Calculated properties

* zinc-blende GaP in F-43m, Cd on Ga's site next to a vacancy of P, charge 0: r²SCAN Bader charge of P (one atom 4.5 Å from the defect's centre) -0.79 e
* cubic In1 P1 in F-43m: r²SCAN Bader charge of P (on the site beside 4 In) -0.96 e, Bader charge of In (on the site beside 4 P) 0.96 e
* P-for-Ta substitution in amorphous Ta4N, averaged over sites: r²SCAN (remark: a learned potential made the glass) Bader charge of P -1.48 e, Bader volume of P 19.2 Å³, magnetic moment of P 0 μB, distance from P to its nearest atom 2.48 Å
* 4H-SiC, P_C–Sc_Si center, 4H polytype, charge 0, on the C site with 4 Si at 1.89 Å and the Si site with 4 C at 1.88 to 1.89 Å, atom: P with 3 Si at 2.14 Å and 1 Sc at 2.43 Å, part of the defect: r²SCAN Bader charge of P (ground state) -1.89 e
* (-111)-oriented monoclinic HfO2 after surface hydroxylation (2.3 × 10¹⁴ terminal and 2.3 × 10¹⁴ bridging OH groups/cm²), P atom (in Cl2P; bonded to 2 Cl, and to O of the surface) of reacted PCl3 (split into Cl2P (on Hf and O) and Cl (on Hf)), adsorbed at a surface density of 0.76 × 10¹⁴ per cm²: r²SCAN on r²SCAN+rVV10 geometries (remark: other products may be lower) Bader charge of P (ground state) 1.81 e, Bader charge of P (with the core hole, counting its charge) 1.57 e, adsorbate's gain of Bader electrons with the core hole (which overstates the charge transfer) 0.46
* interstitially incorporated P in amorphous Ni50Zr50, geometry-optimized from the largest cavities, site average: r²SCAN (remark: a learned potential made the glass) Bader charge of P (at the easiest hop's saddle) -1.30 e, Bader volume of P (at the easiest hop's saddle) 18.7 Å³, magnetic moment of P (at the easiest hop's saddle) 0 μB, distance from P to its nearest atom (at the easiest hop's saddle) 2.18 Å